With r2SCAN+rVV10 with HSE06 band edges, we obtain for InSb (110) [F-43m] on a Ba3V2O8 (01-12) [R-3m] substrate a valence band offset ΔEv (positive if lower in Ba3V2O8) of 3.49 eV and a conduction band offset ΔEc (positive if lower in Ba3V2O8) of -1.76 eV.
With HSE06, we obtain for the Si0.5Ge0.5/Si(110) heterojunction with C on an interfacial Ge or Si site (1.19×10¹⁴ per cm²) (remark: the alloy is an ordered stand-in) an E_seg (from bulk Si) of -0.09 eV, a segregation energy E_seg from the Si0.5Ge0.5 interior of -0.12 eV, a partition energy ΔE_part (Si0.5Ge0.5 − Si) of 0.02 eV and a band offset shift (Si0.5Ge0.5 − Si) of 0.00 eV.